Calculated properties

| formula | system | theory | remark | binding energy Eb of the aluminum 2p3/2 level with respect to the vacuum level of the surface without adsorbates (calibrated to one measured line) [eV] |
|---|---|---|---|---|
| OH-terminated amorphous Al2O3 (7.2 OH nm⁻²) | surface Al atom (bonded to 5 O, and to I of the adsorbate; 2.0 Å below the adsorbate-free surface's top heavy atom) beside intact adsorbed HfI4, at a coverage of 0.90/nm² | PBEsol ΔSCF on r2SCAN+rVV10 geometries | its lab check passed, but had no case like this; one small patch, and a learned potential made the glass; the surface is metastable, as it has a lower form; its calibration, in a metal, may not carry over; a bond of the surface opens | 79.28 |